First-principles data

Task: estimate the DFT-r2SCAN result for a Zn atom (bonded to 4 O; 2.07 Å from the defect) at an O vacancy (charge +2; the missing O was bonded to 1 In, 1 Ga and 2 Zn; nearest metals Zn at 2.1 Å, In at 2.2 Å, Zn at 2.3 Å, Ga at 2.6 Å and Ga at 3.6 Å) in amorphous InGaZnO4 cooled from the melt at 3 K/ps (remark: not checked against measurements; a learned potential made the glass; includes a lasting rearrangement of the glass; without the cell's charged background, about 0.2 eV higher per unit of positive charge; with the core hole its sign may differ).
Answer: initial-state ΔBE(Zn 1s) vs. the Zn mean in the defect-free film -0.06 eV and ΔEB(Zn 1s, initial state) with respect to the same site in the defect-free cell -0.02 eV